Simulation summary

formula; system; theory; remark; d33,f along the film normal [pm/V]
Sc-substituted wurtzite AlN (33.3% cation-site substitution); (0001) film, +1% epitaxial strain, one Al₃₂Sc₁₆N₄₈ SQS supercell, single-domain state; PBEsol; not checked against measurements; 19.60